{"compound": "monoclinic HfO2", "space_group": "P21/c", "system": "Sc on Hf's site next to Y on Hf's site, in its lowest form at each charge", "method": "DFT-r2SCAN", "remark": "not checked against measurements", "P_min (q = 0), lowest principal value of the elastic dipole tensor Pij (P > 0 for expansion) [eV]": 6.0, "median of the three elastic dipole tensor eigenvalues for the defect with charge 0 (positive when the crystal tends to expand) [eV]": 10.7, "elastic dipole tensor, max. principal value (q = 0, > 0 for expansion) [eV]": 16.7}
{"compound": "α-quartz SiO₂", "space_group": "P3₂21", "system": "P on the Si site next to Sn on the Si site, charge 0, spin 1/2, about C1 symmetry, nucleus: O with 2 Si at 1.61 to 1.62 Å, 3.33 Å from the atom with the most spin", "method": "r²SCAN on HSE06 geometries", "remark": "in a test radical the isotropic part was over 25% off the all-electron value", "Fermi contact hyperfine coupling a_iso of ¹⁷O [MHz]": -21.0, "anisotropic ¹⁷O hyperfine coupling constant b (A∥ = a + 2b) [MHz]": -2.27}